DFT results

Ba2MgPt4Sn3 [P-4m2] by r2SCAN → states at Fermi level with spin-orbit coupling 0.55 per eV per atom
tetragonal Ca₃BaS₄ [#123] by r2SCAN+rVV10 → bulk over shear modulus 1.57, longitudinal sound speed 5.78 km/s, transverse sound speed 3.39 km/s, mean sound speed 3.76 km/s, Debye temperature 379 K, minimum lattice thermal conductivity 0.80 W/(m K)
rhombohedral NpBa₄Se₆ [#167] by r2SCAN+rVV10 → calculated band gap 1.21 eV
RbCoVF6 [C2/c] by r2SCAN+U → mean Bader basin volume (Rb) 30.5 Å³, mean Bader basin volume (Co) 9.1 Å³, mean Bader basin volume (V) 7.7 Å³, mean Bader basin volume (F) 15.2 Å³
C2H3N [P21/c] by r2SCAN+rVV10 shifted to the HSE06 gap → onset of direct absorption at 1 per μm 8.35 eV, calculated onset above band gap 0.16 eV, onset of direct absorption at 10 per μm 8.47 eV, direct absorption at 589 nm 0.00 per μm, efficiency of an ideal solar cell 0.5 μm thick by direct absorption 0.0 %
monoclinic ZnLa₄C [#15] by r2SCAN → electrons per atom (filled shells, C 2p) 3.0, band centre from the Fermi level (filled shells, C 2p) -2.04 eV
monoclinic MoScCa₂O₆ [#14] by HSE06 → sizes of the largest moments within atomic spheres (Mo) 0.52 μB
Ba2HfTiO6 [P4mm] by r2SCAN → distance to the next valence band 0.15 eV
orthorhombic AgHBr [#69] by HSE06 → calculated band gap 3.19 eV
MgMnCrS4 [C2/c] by r2SCAN → distance to the next valence band of its spin 0.73 eV
RbLiAc2S4 [Cmcm] by r2SCAN+rVV10 → nearest neighbours (Li–S) 2.44 Å, nearest neighbours (Ac–S) 2.92 Å, nearest neighbours (Rb–S) 3.45 Å
tetragonal SnCu₄Sr₂Sb₃ [#115], 121Sb Mössbauer spectrum by r2SCAN → mean isomer shift against InSb 1.08 mm/s